DFT results

Crystal	Symmetry	Method	Result
SiTeS	P21/c	r²SCAN+rVV10	density 3.57 g/cm³; energy above competing phases 29 meV/atom; cohesive energy 3.85 eV/atom
ThRhGa	P-62m	r2SCAN	density 11.02 g/cm³; energy above competing phases -56 meV/atom; cohesive energy 5.69 eV/atom; states at Fermi level 0.59 per eV per atom
BaMg2Ga2N4	P4/m	r2SCAN	density 5.27 g/cm³; energy above competing phases -22 meV/atom; cohesive energy 4.16 eV/atom
zinc-blende SnGe	-	r2SCAN	density 5.51 g/cm³; energy above competing phases 28 meV/atom; cohesive energy 3.52 eV/atom; states at Fermi level 0.00 per eV per atom